- GaS, sheet: DFT-PBEsol computed minimum direct band gap 2.743 eV
- HfSiO4 (F-43m): HSE06@PBE computed minimum direct band gap 6.378 eV
- Ga2TeSe, sheet, +1.5% uniaxial strain along the shortest lattice vector: hybrid DFT (HSE06) computed minimum direct band gap 1.903 eV
- NaMgBO3 (C2/c), +1% strain applied along the [100] axis: HSE06@PBE computed minimum direct band gap 5.312 eV